When cubic Sr<sub>8</sub>N<sub>4</sub>Se [F-43m, No. 216] is calculated with r2SCAN+D3(BJ)-ATM, the E<sub>f</sub> is -0.90 eV atom⁻¹.

When orthorhombic NbWAl [Imma, No. 74] is calculated with GGA-PBEsol, the E<sub>f</sub> is -0.09 eV atom⁻¹.

We ran BEEF-vdW on Nb4Se3S5 [Cm] and found that its E<sub>f</sub> is -0.96 eV atom⁻¹.

When tetragonal LiCuHgSiS<sub>4</sub> [I-4, No. 82] is calculated with PET-MAD-S 1.6 (machine-learned potential), the E<sub>f</sub> is -0.77 eV atom⁻¹.

We ran r²SCAN on tetragonal NbVRu<sub>2</sub> [P4/mmm, No. 123] and found that its E<sub>f</sub> is -0.22 eV atom⁻¹.

When monoclinic Nb<sub>3</sub>S<sub>5</sub>Te [Cm, No. 8] is calculated with HSE06+D3(BJ), the E<sub>f</sub> is -1.14 eV atom⁻¹.

We ran GGA-PBEsol on trigonal Ga<sub>2</sub>AlN<sub>2</sub>As [P3m1, No. 156] and found that its E<sub>f</sub> is -0.43 eV atom⁻¹.

When orthorhombic Ni<sub>2</sub>AgSn [Cmcm, No. 63] is calculated with LDA (remark: doubtful: it includes the strain energy of another functional's geometry), the E<sub>f</sub> is -0.08 eV atom⁻¹.

When orthorhombic ordered Hg<sub>0.8</sub>Mg<sub>0.2</sub>S<sub>0.8</sub>Te<sub>0.2</sub> [Imm2, No. 44] is calculated with r2SCAN+SOC (remark: doubtful: it includes the strain energy of another functional's geometry), the E<sub>f</sub> is -0.51 eV atom⁻¹.

We ran r²SCAN on rhombohedral K<sub>2</sub>PbSe<sub>2</sub>O<sub>8</sub> [R-3m, No. 166] and found that its E<sub>f</sub> is -1.34 eV atom⁻¹.

When monoclinic MoVSi<sub>2</sub> [P2/m, No. 10] is calculated with LDA (remark: doubtful: it includes the strain energy of another functional's geometry), the E<sub>f</sub> is -0.24 eV atom⁻¹.

When trigonal Ta<sub>2</sub>HfSi<sub>2</sub>C<sub>5</sub> [P3m1, No. 156] is calculated with r²SCAN, the E<sub>f</sub> is -0.13 eV atom⁻¹.

We ran GAM on trigonal CsScCdI<sub>6</sub> [P312, No. 149] (remark: doubtful: it includes the strain energy of another functional's geometry) and found that its E<sub>f</sub> is -1.10 eV atom⁻¹.

When rhombohedral Ca<sub>2</sub>Pt<sub>3</sub>Cu [R-3m, No. 166] is calculated with r²SCAN, the E<sub>f</sub> is -0.89 eV atom⁻¹.

When tetragonal Y<sub>2</sub>SnAlC [P4/mmm, No. 123] is calculated with vdW-DF2, the E<sub>f</sub> is -0.49 eV atom⁻¹.

We ran HSE06 on Ga2AlB2As5 [Cm] and found that its E<sub>f</sub> is -0.20 eV atom⁻¹.